With PBEsol on HSE06 geometries, we obtain for a Hf-for-Al substitution neighboring a Si-for-Al substitution (HfAl–SiAl) in theta-Al₂O₃ (charge -1, spin 1/2, on the Al site with 4 O at a mean 1.77 Å and the Al site with 6 O at a mean 1.93 Å, about Cs symmetry, nucleus: Hf with 6 O at 2.03 to 2.35 Å, part of the defect and with the most spin) a net spin on the atom (in its Voronoi cell) of 0.288 electrons.
Calculations on a Cl-for-O substitution (ClO) in cubic Y₂O₃ (charge -1, spin 1, about C1 symmetry, nucleus: Y with 5 O at 2.18 to 2.45 Å and 1 Cl at 2.66 Å, with the most spin) with DD-PBE0 on HSE06 geometries yield a net spin on the atom (in its Voronoi cell) of 0.271 electrons.